Computed values

| Compound | Space group | Case | Method | Result | measured |
|---|---|---|---|---|---|
| SiGe | Pmma | (100) surface, 11.9 Å film, hydrogen-capped | HSE06@PBE | computed bandgap 1.56 eV | Si0.5Ge0.5 (alloy, amorphous): optical gap 1.45 eV (film, hydrogenated a-Si,Ge:H, about 50 at.% Ge, glow discharge, Tauc plot) |
| alpha-cristobalite silicon dioxide | - | neutral O interstitial, O-rich case, periodic cell with 24 atoms | GGA-PBE | formation enthalpy 1.88 eV | - |
| LaFe$_{4}$P$_{12}$ | Im$\bar{3}$, cubic | Mn dopant on a Fe site, Mn doping level: 25% | DFT-LDA | DOS near E$_{F}$ (about ±0.4 eV) 0.346 states/eV per atom; electron spin polarization in an energy window around E$_{F}$ -58.13 %; total spin moment m$_{s}$ of the cell 1.838 μ_B; largest local spin magnetic moment μ$_{spin}$ 2.026 μ_B | - |
| WMo$_{2}$ | P$\bar{3}$m1, trigonal | (10$\bar{1}$0)-oriented surface, 7.7-Å-thick slab | DFT-LDA | WF 4.11 eV | - |
| wurtzite magnesium telluride | - | (11$\bar{2}$0)-oriented surface, 6.9-Å-thick slab | r²SCAN+D4 | ionisation energy 6.05 eV | - |
| GeSiO$_{4}$ | Cc, monoclinic | - | GGA-PBE | computed bandgap 4.35 eV | - |
| Nb$_{6}$AlIn | Pm$\bar{3}$, cubic | - | SevenNet-0 (machine-learned potential) | isotropic shear modulus μ (Hill approximation) 48.64 GPa; E$_{VRH}$ 132.0 GPa; frequency of the highest optical mode at Γ in the computed cell 243.8 cm^-1; ν$_{H}$ 0.357; isotropic aggregate V$_{P}$ 5.273 km/s; speed of sound (shear waves, polycrystal) 2.485 km/s | - |
| GaAlAs2 | Pmn21 | (100) surface, 6.0 Å film | HSE06@PBE | computed minimum direct band gap 0.945 eV | - |